Computed values

[r²SCAN] 4H-carborundum, C_i–Ti_Si pair, 4H polytype, charge -2, Cs symmetry, atom: the defect's C, with 1 C, 2 Si and 1 Ti as neighbours: largest eigenvalue of the on-site force-constant matrix (all other atoms held fixed) = 54.8 eV/Å², on-site force constant along the intermediate principal axis (all other atoms fixed) = 18.2 eV/Å², self-force constant along the softest principal axis with the rest of the lattice frozen = 16.4 eV/Å²
[r²SCAN] c-elemental silicon, H_i–C_i pair, charge +1, Cs symmetry, atom: the defect's C, with 1 H and 3 Si as neighbours: largest eigenvalue of the on-site force-constant matrix (all other atoms held fixed) = 36.4 eV/Å², on-site force constant along the intermediate principal axis (all other atoms fixed) = 23.4 eV/Å², self-force constant along the softest principal axis with the rest of the lattice frozen = 21.1 eV/Å²
[r²SCAN] quartz (silicon(IV) oxide) [P3221, No. 154], H_i–Hf_Si pair, charge +1, C1 symmetry, atom: the defect's H, with 1 O as neighbours (remark: further local modes may be missing): largest eigenvalue of the on-site force-constant matrix (all other atoms held fixed) = 36.7 eV/Å², on-site force constant along the intermediate principal axis (all other atoms fixed) = 4.85 eV/Å², self-force constant along the softest principal axis with the rest of the lattice frozen = 1.54 eV/Å², harmonic zero-point energy difference (H minus D) = 87 meV